DFT results

- Si2N2O (amorphous), one N2 molecule, at one cell's bottleneck, in a ring of 7 Si, 5 N and 2 O atoms, centred 1.54 Å from the nearest atom of the undisturbed glass, closest contact N to O 2.27 Å, at the transition state: r²SCAN+rVV10 (remark: a learned potential made the glass; for the intact gas, which may also react with the glass) net Bader charge on the molecule -0.14 e, length of the intramolecular bond (r_intra) 1.116 Å, largest atomic displacement u_max (glass atoms only) 0.77 Å, deformation energy of the glass 1.80 eV
- amorphous ZrSiO4, one triplet O2 molecule, at one cell's bottleneck, in a ring of 5 Zr, 4 Si and 9 O atoms, centred 2.01 Å from the nearest atom of the undisturbed glass, closest contact O to O 2.44 Å, at the transition state: r²SCAN+rVV10 (remark: a learned potential made the glass; bonds of the glass change; the search can miss sites where the gas takes an electron or reacts) net Bader charge on the molecule -0.04 e, spin moment on the molecule normalized to the free-molecule value 0.98, length of the intramolecular bond (r_intra) 1.225 Å, largest atomic displacement u_max (glass atoms only) 1.26 Å, deformation energy of the glass 0.69 eV
- amorphous MgAl2O4, one N2 molecule, at one cell's lowest site, centred 1.59 Å from the nearest atom of the undisturbed glass, closest contact N to Mg 2.27 Å, at rest: r²SCAN+rVV10 (remark: a learned potential made the glass; bonds of the glass change) net Bader charge on the molecule -0.14 e, length of the intramolecular bond (r_intra) 1.117 Å, largest atomic displacement u_max (glass atoms only) 1.91 Å, deformation energy of the glass 0.59 eV, deformation energy E_def remaining after guest removal 0.28 eV
- GeS2 (amorphous), one HF molecule, at one cell's bottleneck, centred 2.38 Å from the nearest atom of the undisturbed glass, closest contact H to S 2.01 Å, at the transition state: r²SCAN+rVV10 (remark: a learned potential made the glass) net Bader charge on the molecule -0.08 e, length of the intramolecular bond (r_intra) 0.966 Å, largest atomic displacement u_max (glass atoms only) 0.78 Å, deformation energy of the glass 0.29 eV
- phosphosilicate glass (PSG) with P:Si = 1:8 (Si32P4O74 model), one Cl2 molecule, at one cell's bottleneck, in a ring of 9 Si, 1 P and 10 O atoms, centred 2.17 Å from the nearest atom of the undisturbed glass, closest contact Cl to O 2.72 Å, at the transition state: r²SCAN+rVV10 (remark: the glass is a bond-switching model) net Bader charge on the molecule 0.00 e, length of the intramolecular bond (r_intra) 1.976 Å, largest atomic displacement u_max (glass atoms only) 1.14 Å, deformation energy of the glass 0.95 eV
- Al3O3N (amorphous), one triplet O2 molecule, at one cell's lowest site, centred 1.72 Å from the nearest atom of the undisturbed glass, closest contact O to Al 1.98 Å, at rest: r²SCAN+rVV10 (remark: a learned potential made the glass; bonds of the glass change; the search can miss sites where the gas takes an electron or reacts; the gas is partly an ion, which semilocal DFT favours; some of the gas's spin passes to the glass) net Bader charge on the molecule -0.58 e, spin moment on the molecule normalized to the free-molecule value 0.73, length of the intramolecular bond (r_intra) 1.293 Å, largest atomic displacement u_max (glass atoms only) 0.68 Å, deformation energy of the glass 0.89 eV, deformation energy E_def remaining after guest removal 0.06 eV
- amorphous La2Si2O7, one triplet O2 molecule, at one cell's lowest site, centred 2.35 Å from the nearest atom of the undisturbed glass, closest contact O to O 2.45 Å, at rest: r²SCAN+rVV10 (remark: a learned potential made the glass; the search can miss sites where the gas takes an electron or reacts) net Bader charge on the molecule -0.09 e, spin moment on the molecule normalized to the free-molecule value 0.94, length of the intramolecular bond (r_intra) 1.222 Å, largest atomic displacement u_max (glass atoms only) 0.34 Å, deformation energy of the glass 0.21 eV
- amorphous GeO2, one H2 molecule, at one cell's bottleneck, in a ring of 9 Ge and 9 O atoms, centred 2 Å from the nearest atom of the undisturbed glass, closest contact H to O 2.09 Å, at the transition state: r²SCAN+rVV10 (remark: a learned potential made the glass) net Bader charge on the molecule 0.01 e, length of the intramolecular bond (r_intra) 0.746 Å, largest atomic displacement u_max (glass atoms only) 0.43 Å, deformation energy of the glass 0.24 eV